Calculated properties

Task: estimate the HSE06 on r²SCAN geometries result for an H atom (neighbours Zn at 1.68 Å (which has 3 O), In at 2.19 Å (4 O); nearest O at 2.73 and 2.93 Å) at an O vacancy holding two H (charge 0; as two H on metals; the missing O was bonded to 2 In and 2 Zn; nearest metals Zn at 1.9 Å, In at 2.2 Å, In at 2.5 Å, Zn at 2.7 Å and Zn at 3.6 Å) in a-InZnO (In:Zn = 1:5) (remark: such values missed their lab check, which had only other elements; a learned potential made the glass).
Answer: electric quadrupole coupling constant C_Q of the ²H nucleus 0.049 MHz and EFG tensor asymmetry 0.32

Q: What does DFT (r2SCAN) give for an H atom (neighbours Zn at 1.70 Å (which has 3 O), In at 1.91 Å (3 O); nearest O at 2.44 and 2.51 Å) at an O vacancy holding one H (charge -1; as H on metal; the missing O was bonded to 2 In, 1 Ga and 1 Zn; nearest metals In at 1.7 Å, Zn at 2.2 Å, Ga at 2.3 Å, In at 3.1 Å and Ga at 3.4 Å) in amorphous In-Ga-Zn oxide (In:Ga:Zn = 2:3:1) (remark: such values missed their lab check, which had only other elements; a learned potential made the glass; it may ionize in a larger cell; metals trap two of the electrons, and in HSE06 such forms are almost never as stable as charge +1; the sign means little, as η is near 1)?
A: The electric quadrupole coupling constant C_Q of the ²H nucleus is -0.036 MHz and the EFG tensor asymmetry is 1.

Task: estimate the HSE06 on r²SCAN geometries result for an H atom (of a hydroxyl; nearest O at 0.968 and 2.50 Å; its O has Zn at 2.03 Å (which has 4 O), Zn at 2.12 Å (5 O), In at 2.37 Å (5 O)) at interstitial H (charge -1; as a hydroxyl; nearest metals Zn at 2.5 Å, Zn at 2.6 Å, In at 2.8 Å, Ga at 2.9 Å and Zn at 3.1 Å) in low-density amorphous InGaZnO<sub>4</sub> (5.24 g/cm³) (remark: such values missed their lab check, which had only other elements; a learned potential made the glass; the structure isn't a minimum in HSE06; metals trap two of the electrons, and in HSE06 such forms are almost never as stable as charge +1).
Answer: electric quadrupole coupling constant C_Q of the ²H nucleus 0.301 MHz and EFG tensor asymmetry 0.05

Task: estimate the HSE06 on r²SCAN geometries result for an H atom (of a hydroxyl; nearest O at 0.984 and 1.82 Å; its O has Zn at 1.96 Å (which has 4 O), Zn at 2.06 Å (4 O), In at 2.22 Å (6 O)) at interstitial H (charge +1; as a hydroxyl; nearest metals Zn at 2.4 Å, Zn at 2.4 Å, In at 2.7 Å, In at 2.9 Å and Ga at 3.0 Å) in amorphous In-Ga-Zn-O (In:Ga:Zn = 3:1:1) (remark: such values missed their lab check, which had only other elements; a learned potential made the glass).
Answer: electric quadrupole coupling constant C_Q of the ²H nucleus 0.237 MHz and EFG tensor asymmetry 0.06

Q: What does DFT (r2SCAN) give for an H atom (neighbours Ga at 1.61 Å (which has 3 O), In at 2.00 Å (5 O); nearest O at 2.59 and 2.68 Å) at an O vacancy holding one H (charge +1; as H on metal; the missing O was bonded to 1 In and 2 Ga; nearest metals Ga at 1.9 Å, In at 2.1 Å, Ga at 2.4 Å, Zn at 2.8 Å and In at 3.6 Å) in amorphous In-Ga-Zn oxide (In:Ga:Zn = 1:2:1) (remark: such values missed their lab check, which had only other elements; a learned potential made the glass)?
A: The electric quadrupole coupling constant C_Q of the ²H nucleus is 0.075 MHz and the EFG tensor asymmetry is 0.32.

Task: estimate the LAK on r²SCAN geometries result for an H atom (neighbours Zn at 1.62 Å (which has 3 O), Zn at 1.66 Å (3 O); nearest O at 2.45 and 2.49 Å) at an O vacancy with one H 3.0 Å away (charge -1; as H on metal; the missing O was bonded to 1 In and 3 Zn; the metals nearest to the vacant site are Zn at 1.4 Å, Zn at 1.5 Å, In at 2.1 Å, Zn at 2.5 Å and Zn at 3.2 Å) in a-InZnO (In:Zn = 1:3) (remark: such values missed their lab check, which had only other elements; a learned potential made the glass; it may ionize in a larger cell; metals trap two of the electrons, and in HSE06 such forms are almost never as stable as charge +1; the sign means little, as η is near 1).
Answer: electric quadrupole coupling constant C_Q of the ²H nucleus 0.055 MHz and EFG tensor asymmetry 0.97

Task: estimate the LAK on r²SCAN geometries result for an H atom (of a hydroxyl; nearest O at 1.012 and 1.61 Å; its O has In at 2.19 Å (which has 6 O), In at 2.22 Å (6 O), In at 2.25 Å (6 O)) at interstitial H (charge +1; as a hydroxyl; nearest metals In at 2.6 Å, In at 2.7 Å, In at 2.8 Å, In at 2.9 Å and In at 3.0 Å) in a-InZnO (In:Zn = 2:1) (remark: such values missed their lab check, which had only other elements; a learned potential made the glass).
Answer: electric quadrupole coupling constant C_Q of the ²H nucleus 0.162 MHz and EFG tensor asymmetry 0.06

Task: estimate the LAK on r²SCAN geometries result for an H atom (neighbours Ga at 1.56 Å (which has 3 O), Zn at 2.24 Å (3 O); nearest O at 2.64 and 2.70 Å) at an O vacancy holding one H (charge +1; as H on metal; the missing O was bonded to 2 Ga and 1 Zn; nearest metals Ga at 1.8 Å, Zn at 2.1 Å, Ga at 2.7 Å, Ga at 3.6 Å and Ga at 3.6 Å) in amorphous Ga-Zn oxide (Ga:Zn = 2:1) (remark: such values missed their lab check, which had only other elements; a learned potential made the glass).
Answer: electric quadrupole coupling constant C_Q of the ²H nucleus 0.077 MHz and EFG tensor asymmetry 0.15